Calculated properties

## SnPbCa2Si2O10 (P21, No. 4), (100) surface
r2SCAN results
remark: perhaps lowered by a distortion
γ_surf: 1.0 J/m2

## Na3Li(C2O4)2 (P1), (-111) surface
r2SCAN results
γ_surf: 0.3 J/m2

## CuBO2 (I-42d), (213) surface
r2SCAN results
remark: may be polar
γ_surf: 0.6 J/m2

## CsAgTe (P-1), (010) surface
r²SCAN+rVV10 results
γ_surf: 0.2 J/m2

## Zn3Ni2Y (P6/mmm, No. 191), (21-31) surface, ISPIN = 1
r2SCAN results
γ_surf: 1.5 J/m2

## Hf9Mo4Ge (P63/mmc), (10-10) surface
r2SCAN results
γ_surf: 2.1 J/m2

## Nb2S (Cmcm, No. 63), (001) surface
r²SCAN+D4 results
γ_surf: 1.7 J/m2

## MnZrGe (Pnma, No. 62), (210) surface
r2SCAN results
γ_surf: 1.6 J/m2

## Fe5CoN6 (C2, No. 5), (10-2) surface
r2SCAN results
γ_surf: 1.6 J/m2

## antiperovskite InFe3N, (110) surface
r2SCAN results
γ_surf: 1.4 J/m2

## Hf3SiO8 (I-42m, No. 121), (001) surface
r2SCAN results
γ_surf: 1.4 J/m2

## Al3Au2AgTi3 (Cmcm, No. 63), (001) surface
r2SCAN results
γ_surf: 1.3 J/m2